| Formula | Symmetry | Theory | Remark | Result |
|---|---|---|---|---|
| BaAl2Si2 | #62 | r²SCAN + SOC | The undoped crystal's own electrons and holes change the coefficient by 10 μV/K or more up to 10²⁰ per cm³ at 300 K, up to 10²⁰ at 600 K and up to 10²¹ at 900 K, and the second set's often at heavier doping and lower temperature too. Those values, of which some even have their sign reversed, hang on the overlap, and on giving electrons and holes the same relaxation time. r2SCAN can close a real gap. HSE06 gives these bands no gap | thermoelectric power of the undoped crystal at 300 K with density-of-states scattering -8 μV K⁻¹; thermoelectric power of the undoped crystal at 600 K with density-of-states scattering -32 μV K⁻¹; thermoelectric power of the undoped crystal at 900 K with density-of-states scattering -44 μV K⁻¹ |
| YCo2B2 | #139 | r2SCAN | without LO-TO splitting | highest optical phonon frequency at Γ 606 cm⁻¹ |